Computed values

| Compound | Symmetry | Case | Functional | Remark | Result |
|---|---|---|---|---|---|
| wolframite-type gallium orthotantalate | #13 | (001)-plane biaxial strain: +3% | HSE06 | doubtful | hole mass (harmonic mean over directions) 1.662 m_e |
| carbon diselenide (CSe2) | #205 | under 3 GPa pressure | r2SCAN+rVV10 | - | hole mass (harmonic mean over directions) 0.770 m_e |
| Ca2 N3 Nb1 | #15 | at the lattice parameters of Sr2NbN3 | r²SCAN | - | hole mass (harmonic mean over directions) 1.811 m_e |
| Ba1 Sb3 | #14 | - | PBEsol | doubtful: the gap is so narrow that the bands may be inverted | hole mass (harmonic mean over directions) 0.413 m_e |
| C6H6IP | #11 | -2.4% uniaxial strain parallel to [010] | LDA | - | hole mass (harmonic mean over directions) 3.031 m_e |
| C4H12Br6O4Ta2 | P-1 | at 1.5 GPa | rev-vdW-DF2 | doubtful | hole mass (harmonic mean over directions) 3.220 m_e |
| Br1 Cl5 Cs2 Ni1 | #107 | (001)-plane biaxial strain: -1.2% | r²SCAN | doubtful | hole mass (harmonic mean over directions) 1.638 m_e |
| Cl5 La3 O4 Ti1 | #62 | (100)-plane biaxial strain: -2% | PBEsol | - | hole mass (harmonic mean over directions) 0.876 m_e; energy relative to the unstrained cell 6.448 meV/atom; mean in-plane stress, positive in tension -2.842 GPa |
| Br1 Cl1 H4 Hg2 N2 | #25 | (001)-plane biaxial strain: +1.2% | r²SCAN | doubtful | hole mass (harmonic mean over directions) 0.871 m_e |
| O12 Sc6 W1 | #148 | -1% uniaxial strain parallel to [1-100] | PBEsol | - | hole mass (harmonic mean over directions) 1.102 m_e; energy relative to the unstrained cell 0.668 meV/atom; uniaxial stress, positive in tension -1.718 GPa |
| calcium difluoride (CaF2) | #225 | - | TASK | - | hole mass (harmonic mean over directions) 2.135 m_e |
| Al4 S1 Se1 Si2 | #1 | - | HLE16 | doubtful | hole mass (harmonic mean over directions) 0.599 m_e |
| Pb5MgSeTe5 | P3m1 | - | LAK | - | hole mass (harmonic mean over directions) 0.150 m_e |
| MnC18N5H16O4 | #2 | +4.5% uniaxial strain parallel to [001] | LDA+U | doubtful | hole mass (harmonic mean over directions) 2.186 m_e |
| Ba2 La1 O6 Sb1 | #225 | - | PBEsol | doubtful | hole mass (harmonic mean over directions) 1.651 m_e |
| HfZr2S3Se3 | Cm | - | rev-vdW-DF2 | - | hole mass (harmonic mean over directions) 0.292 m_e |
| scheelite-type strontium molybdate(VI) | #88 | under 8 GPa pressure | GLLB-SC | doubtful | hole mass (harmonic mean over directions) 2.984 m_e |
| Cl4 Li1 Lu1 | #88 | - | r²SCAN | doubtful | hole mass (harmonic mean over directions) 2.052 m_e |
| Ag1 Ca2 Cl6 Li1 | #146 | under 1 GPa pressure | r²SCAN | doubtful | hole mass (harmonic mean over directions) 4.002 m_e |
| C6H6N4O2 | #2 | under 4 GPa pressure | r2SCAN+D3(BJ) | doubtful: the cell isn't fully relaxed | hole mass (harmonic mean over directions) 4.459 m_e |
| Ba2 Ca1 O6 U1 | #225 | - | r²SCAN | doubtful | hole mass (harmonic mean over directions) 1.801 m_e |
| As4 Cl4 S2 Se1 Te1 | #8 | - | r2SCAN+D3(BJ) | - | hole mass (harmonic mean over directions) 1.321 m_e |
| Au2HgSiS3Se | Cm | on the lattice of Ag2HgSiS3Se | r²SCAN | - | hole mass (harmonic mean over directions) 0.420 m_e; shear modulus (Hill average) 9.74 GPa; Young's modulus (Hill average) 26.95 GPa; Poisson's ratio (Hill average) 0.384; longitudinal speed of sound in a polycrystal 2.687 km/s |
| calcium thioaluminate (CaAl2S4) | #97 | - | PBEsol | doubtful | hole mass (harmonic mean over directions) 1.091 m_e |